DFT results

low-cristobalite SiO$_2$(101) carrying 4.9 single (Q³) SiOH groups per 100 Å², reaction La-O-H* + Ti(OMe)4 → La-O-Ti(OMe)3* + MeOH (next cycle's ligand exchange; following O-H* + LaCp3 → O-La(C5H5)2* + CpH and then O-La(C5H5)2* + H2O → O-La(C5H5)(OH)* + CpH and then O-La(C5H5)(OH)* + H2O → O-La(OH)2* + CpH; the grafted La is bonded to two O and two OH of the surface), 1.63 nm² supercell by r2SCAN+rVV10 (remark: not checked against measurements; the starting surface has a lower form) => reactant E$_{ad}$ (negative for exothermic adsorption) -2.43 eV, E$_{rxn}$ (non-interacting reactants to non-interacting products) -1.14 eV, ΔE from infinitely separated reactants to infinitely separated products for the best of the sites tested -1.25 eV, ΔE$_{rxn}$ from separated reactants to products still adsorbed on the surface -1.89 eV, E$_{des}$ of the gas-phase product 0.75 eV
HfF$_4$(-111) surface, ligand transfer F* + HCl → Cl* + HF, which hands Cl to a top Hf atom (originally bonded to 6 F), 1.78 nm² surface cell by ωB97M-V//r2SCAN+rVV10 (remark: not checked against measurements) => binding energy of the reactant on the surface before reaction (negative if bound) -0.47 eV, energy of the separated products relative to the separated reactants 0.21 eV, reaction energy to the adsorbed products, referenced to the separated reactants, excluding desorption -0.15 eV, desorption energy of the volatile product 0.36 eV
hydroxylated monoclinic HfO2(-111), with 2.3 terminal OH, 2.3 bridging OH and 2.3 H2O per nm², reaction O-H* + TiCl4 → O-TiCl3* + HCl (first ligand exchange), 1.31 nm² cell by RPBE//r2SCAN+rVV10 (remark: not checked against measurements; includes a rearrangement of the surface; other bonds change too) => reactant E$_{ad}$ (negative for exothermic adsorption) 0.15 eV
Br/Ge(100)-(2×1) with Br-Ge-Ge-Br dimers, etch step (*Ge)GeBr3 + HBr(g) → *GeH + GeBr4(g) (HBr breaking the last Ge-Ge back bond; once the site has reacted with 2 HBr), 1.28 nm² surface cell by r2SCAN+rVV10 (remark: not checked against measurements; includes the strain of a crowded layer) => initial-state adsorption energy E$_{ad}$ (negative for binding) -0.20 eV
chlorinated α-Al$_2$O$_3$(0001) surface with 5.1 terminal Cl/nm² and 5.1 bridging OH/nm², etch step *AlCl + HCl(g) → *AlCl-Cl + H (on 1 O) (HCl splitting its H-Cl bond), 1.37 nm² surface cell by rev-vdW-DF2//r2SCAN+rVV10 (remark: not checked against measurements) => initial-state adsorption energy E$_{ad}$ (negative for binding) -0.19 eV, ΔE (separated reactants → product) -0.04 eV, energy change for the same dissociation from isolated reactants to the lowest-energy product found, in any bonding arrangement -0.16 eV
(110)-oriented silicon in which every top surface atom carries one H atom, etch step H2O2(g) → H2O (near the surface, with no covalent bond to it) + O (on the site's own Si and its neighbour Si), with the surface's Si-Si (the named bond) parted (the first reaction of H2O2 near the Si-Si chain bond of (*Si)(*SiH)2SiH), 1.25 nm² surface cell by HSE06-D3(BJ)//r2SCAN+rVV10 (remark: not checked against measurements) => initial-state adsorption energy E$_{ad}$ (negative for binding) -0.16 eV, ΔE (separated reactants → product) -4.68 eV
β-Si$_3$N$_4$(0001) terminated with 6.0 NH$_2$ and 6.0 NH groups per nm², reaction N-H* + Al2Me6 → N-Al2Me5* + CH4 (first ligand exchange), 1.50 nm² supercell by rev-vdW-DF2//r2SCAN+rVV10 (remark: not checked against measurements; a bond of the adsorbed molecule has already changed) => reactant E$_{ad}$ (negative for exothermic adsorption) -1.03 eV
4H-SiC(0001) with a monolayer of H (one on each outermost Si atom), etch step (*C)Si(OH)3 + H2O(g) → *CH + Si(OH)4(g) (H2O breaking the last Si-C back bond; once the site has reacted with 2 H2O), 0.98 nm² surface cell by r2SCAN+rVV10 (remark: not checked against measurements; on the hexagonally stacked one of this polytype's two terraces) => initial-state adsorption energy E$_{ad}$ (negative for binding) -0.58 eV